Simulation summary

compound; space group; system; theory; remark; result
trigonal TiTaW2; #164; neutral W vacancy (next to 4 Ta, 3 Ti and 1 W), supercell size: 36 atoms, reference: pure elements; r²SCAN; -; defect formation energy 2.8 eV
Cs2Sn2O3; R-3m; neutral Sn vacancy, 28-atom cell, from the pure elements; r²SCAN; -; defect formation energy 4.1 eV
trigonal Hf4PtSe6Te4; #156; substitutional P on the Te site (site 4 of 4), dopant: P, 25%; HSE06+D3(BJ); -; density of states within about 0.4 eV of the Fermi level 0.193 states/eV per atom
tetragonal Ni5GeS2; #139; substitutional O on the S site, 1 out of 8; r2SCAN+rVV10; doubtful: the cells may be in different spin or electronic states, so their differences needn't come from the stated change; substitution energy 0.4 eV
cubic Sr2MgAg; #225; substitutional Pb on the Mg site, 1 out of 8; GGA-PBEsol; -; density of states within about 0.4 eV of the Fermi level 0.752 states/eV per atom
cubic BaSrHgSn; #216; -; r²SCAN; -; lattice constant a 8.257 Å
orthorhombic Tl2AlF5; #63; substitutional Hg on the Tl site, 1 out of 8; RS-DDH; doubtful; calculated widest gap near the Fermi level 3.411 eV
HfZrSn2S8; -; (100) film, about 12 Å thick; GGA-PBEsol; -; electron affinity 5.6 eV
cubic La3CoSn; #221; substitutional Ir on the Co site, 1 out of 8; GGA-PBEsol; -; density of states within about 0.4 eV of the Fermi level 0.764 states/eV per atom
tetragonal Fe4Co4Ni5; #87; (100) slab, d_slab = 13.4 Å; r²SCAN; -; surface energy 2.6 J/m2
orthorhombic Cu2AlTeSe2; #36; (110) slab, d_slab = 11.9 Å; WC; -; work function 5.3 eV
rhombohedral FePd3; #166; (11-20) slab, d_slab = 5.4 Å; GGA-PBEsol; -; work function 4.9 eV
rhombohedral BaZrO3; #148; -; GGA-PBEsol; -; mean electron mass 0.51 m_e
hexagonal LaNi3Cu2; #191; substitutional Co on the Cu site, 1 out of 12; r²SCAN; -; "density of states within about 0.4 eV of the Fermi level 0.673 states/eV per atom; spin polarisation near the Fermi level -18.93 %; net spin moment of the cell 2.893 μB; largest spin moment on one atom 1.629 μB"
monoclinic Mg6S5Se; #12; (010) slab, d_slab = 11.1 Å; LDA; doubtful: it includes the strain energy of another functional's geometry; surface energy 1.3 J/m2
MoCr; Cmmm; (010) surface, 10.7 Å film; LDA; -; calculated band gap 0.0 eV
Na2ThF6; P321; -; HISS; -; calculated smallest direct gap 10.31 eV
orthorhombic Hg4SSe3; #38; -; HSE06; -; energy of formation -0.3 eV/atom
chalcopyrite BeSiN2; -; -; HSE06+BSE; -; refractive index at 589 nm with excitons 2.161
tetragonal Ta2VCr; #123; -; HSE06; -; "density of states within about 0.4 eV of the Fermi level 1.055 states/eV per atom; energy of mixing from V3Cr and Ta3Cr in the P4/mmm structure 16.32 meV/atom"
orthorhombic CuSiO3; #51; substitutional Fe on the Cu site, 1 out of 8; r²SCAN; not the ground state; "net spin moment of the cell 9 μB; largest spin moment on one atom 1.811 μB"
triclinic MgCd5HgTe7; #1; substitutional Bi on the Te site (site 5 of 7), 1 out of 14; LDA; doubtful: it includes the strain energy of another functional's geometry; substitution energy 1.8 eV
monoclinic InAl3P4; #6; -; HSE06; -; "calculated widest gap near the Fermi level 2.270 eV; calculated gap between filled and empty levels 2.270 eV"
orthorhombic Mn5FeCo6; #65; (010) slab, d_slab = 11.9 Å; MEAM (force field); -; surface energy 1.6 J/m2
ScPd5In4; P4/mmm; neutral In-on-Sc antisite, 40-atom cell, from the pure elements; r²SCAN; -; defect formation energy 0.6 eV
Al2SbBi; -; (110) film, about 9 Å thick; GGA-PBEsol; -; "lattice constant a 7.653 Å; lattice constant b 7.653 Å; mean distance to the nearest neighbour 2.682 Å; height between the outermost atoms 7.274 Å"
trigonal Hg4S3Se; #156; substitutional Cl on the Se site (site 2 of 2), 1 out of 6; r²SCAN; -; "lattice constant a 4.256 Å; lattice constant c 27.69 Å; mean distance from the doped site to its 4 nearest neighbours 2.936 Å; change in volume per atom 0.866 %"
B3 AlP; -; substitutional Se on the Al site, 1 out of 27; r²SCAN; -; "lattice constant a 5.492 Å; mean distance from the doped site to its 4 nearest neighbours 2.550 Å; change in volume per atom 0.671 %"
SrCuGe; P-6m2; (11-20) surface, 10.4 Å film; HSE06; doubtful: it includes the strain energy of another functional's geometry; surface energy 0.9 J/m2
trigonal MgCdZn6O8; #156; neutral Zn vacancy (site 1 of 2), supercell size: 32 atoms, reference: pure elements; MACE-MPA-0 (machine-learned potential); -; defect formation energy 4.4 eV
Ba2GeO2Te2; P21/m; (010) surface, 9.6 Å film; HSE06; -; ionization energy 5.3 eV
cubic CaLaInGa; #216; -; r²SCAN; -; energy of formation -0.6 eV/atom